DFT results

Q: What does r²SCAN give for tetragonal LiBiHf₂O₆ [P4/mmm, #123]?
A: The computed E_g (direct) is 3.010 eV.

Q: What does TPSS give for cubic perovskite PbTiO₃ (started as Pm-3m)?
A: The computed E_g (direct) is 1.646 eV.

Q: What does PBE0@PBE give for Ag2ZnSiSe4 [I-4] (+1% uniaxial strain along [100])?
A: The computed E_g (direct) is 2.419 eV.

Task: estimate the GW (G0W0@PBE) result for trigonal AlYO₃ [P3m1, #156] (at 2 GPa).
Answer: computed E_g (direct) 4.739 eV

Task: estimate the r2SCANh result for tetragonal Li₃As [I4/mmm, #139] (on the lattice of Li3Sb).
Answer: computed E_g (direct) 2.307 eV

Task: estimate the LDA result for tetragonal GaAlN₂ [P4/mmm, #123] (+1.6% biaxial strain in the (001) plane).
Answer: computed E_g (direct) 1.820 eV

Task: estimate the GGA-PBE result for monoclinic HgZn₇Se₄S₄ [Pm, #6] (+2% biaxial strain in the (001) plane, other dimensions held).
Answer: computed E_g (direct) 0.928 eV

Q: What does GW (G0W0@PBEsol) give for AlN (-0.75% biaxial strain in the (0001) plane)?
A: The computed E_g (direct) is 5.928 eV.
In experiments on unstrained AlN (wurtzite, P63mc), the band gap is 6.2 eV (298 K).

Task: estimate the r2SCANh result for orthorhombic Pb₂TiZrO₆ [Amm2, #38].
Answer: computed E_g (direct) 3.365 eV

Task: estimate the HSE06@PBE result for monoclinic Ga₅P₂As₂Sb [Cm, #8] (-1% biaxial strain in the (001) plane).
Answer: computed E_g (direct) 1.346 eV

Q: What does LDA give for orthorhombic HfGeO₄ [Cmmm, #65] (+1.5% biaxial strain in the (001) plane)?
A: The computed E_g (direct) is 1.582 eV.

Q: What does r²SCAN give for rhombohedral PbCdSeTe [R3m, #160]?
A: The computed E_g (direct) is 1.184 eV.